When a (110)-oriented film of Al3Rh2Ti (ca. 8 Å thick, in the ordered crystal's own setting, outermost Al sites occupied by Cu) is calculated with DFT-r2SCAN, the work function is 4.39 eV.
When the (100) NiPd2 surface [No. 139] (4.1 Å thick film) is calculated with optB88-vdW, the work function is 4.75 eV.
When Nb substituting for Hf in a sheet of HfTiS4 (1 in 6) is calculated with mBEEF (remark: doubtful), the work function is 5.77 eV.
When the (110) surface of Ta2WMn [Fm-3m] (8.8 Å film) is calculated with DFT-HSE06 (remark: doubtful), the work function is 4.77 eV.
When the (100) Ni3BaP2 surface [No. 12] (19.8 Å thick film) is calculated with DFT-HSE06, the work function is 3.26 eV.
We ran DFT-PBEsol on the (100) Ni6Fe surface [No. 139] (4.9 Å thick film) and found that its work function is 4.54 eV.
When the (10-11) CrTa12 surface [No. 166] (4.6 Å thick film) is calculated with DFT-r2SCAN, the work function is 4.08 eV.
When the (001) orthorhombic VGdO3 surface (7.9 Å thick film) is calculated with DFT-PBEsol (remark: not the ground state), the work function is 3.17 eV.
We ran optB88-vdW on the (110) Rh5Ti4Mg surface [No. 123] (6.6 Å thick film) and found that its work function is 4.13 eV.
We ran DFT-HSE06 on a (100)-oriented film of MoTa7 (thickness ≈ 9 Å, indexed as {110} in the underlying cubic cell, Cr substituted for the outermost Mo) and found that its work function is 4.83 eV.
We ran DFT-PBEsol on the (100) surface of Ni8P [I4/mmm] (10.9 Å film) and found that its work function is 4.68 eV.
We ran vdW-DF2 on the (101) Au2Ti surface [No. 139] (12.7 Å thick film) and found that its work function is 4.75 eV.
When a neutral oxygen vacancy (VO) in a sheet of Y2OBr2 (simulation box of 20 atoms) is calculated with r2SCAN+D3(BJ)-ATM (remark: doubtful), the work function is 4.34 eV.
When the (110) AlAu2Ti surface [No. 225] (11.3 Å thick film) is calculated with MS-PBEl, the work function is 4.56 eV.
When the (110) Zn2TiMg surface [No. 225] (11.1 Å thick film) is calculated with DFT (LDA), the work function is 4.53 eV.
We ran BEEF-vdW on the (10-10) surface of Au2In6Sn [P-3m1] (16.1 Å film) and found that its work function is 4.24 eV.
We ran HSE03 on a (100)-oriented film of Pt3Nb (ca. 9 Å thick, outermost platinum exchanged for palladium) and found that its work function is 4.68 eV.
We ran DFT-r2SCAN on a (110) film of VIrCuGa (about 10 Å thick, with Au for the outermost Cu) (remark: doubtful: a missing or small moment may come from starting with too little spin, or none) and found that its work function is 5.13 eV.
We ran DFT-r2SCAN on the (110) VTiC surface [No. 122] (4.8 Å thick film) (remark: doubtful: the cells may be in different spin or electronic states, so their differences needn't come from the stated change) and found that its work function is 2.88 eV.
We ran DFT-HSE06 on the (101) Zn5Pd4Hf surface [No. 123] (12.1 Å thick film) and found that its work function is 4.19 eV.
When the (100) Ru2LaGeP surface [No. 107] (4.1 Å thick film) is calculated with DFT (LDA), the work function is 4.39 eV.
We ran DFT-HSE06 on a (001)-oriented film of Al2AuZr (ca. 13 Å thick, in the ordered crystal's own setting, outermost Al sites occupied by In) and found that its work function is 4.09 eV.
When the (0001) Sn2Ta surface [No. 180] (7.4 Å thick film) is calculated with DFT-PBEsol, the work function is 4.26 eV.
We ran DFT-HSE06 on the (10-10) surface of Sc2RhGa3 [P63/mmc] (13.6 Å film) and found that its work function is 3.50 eV.
When the (110) CuCa3N2O surface [No. 123] (9.8 Å thick film) is calculated with DFT-PBEsol, the work function is 3.36 eV.
We ran DFT (LDA) on an atomically thin sheet of Pt2TiTa2Se10 [No. 8] (N = 2 layers) and found that its work function is 5.37 eV.
When the (11-20) AgTi3Te6 surface [No. 148] (13.1 Å thick film) is calculated with DFT-r2SCAN, the work function is 5.08 eV.
We ran HSE12s on the (110) Mo2Hf2C3 surface [No. 12] (9.0 Å thick film) and found that its work function is 2.82 eV.
We ran DFT-PBEsol on the (100) Sc4CP2 surface [No. 55] (12.9 Å thick film) and found that its work function is 3.60 eV.
We ran v2-sregTM on the (100) ordered Hf2Ge0.5Si0.5 surface [No. 97] (9.8 Å thick film) and found that its work function is 3.15 eV.
We ran MS-B86bl on the (110) ZrHfCSi surface [No. 123] (12.5 Å thick film) and found that its work function is 4.43 eV.
We ran DFT-HSE06 on the (110) CuNiYLa surface [No. 38] (8.5 Å thick film) and found that its work function is 2.51 eV.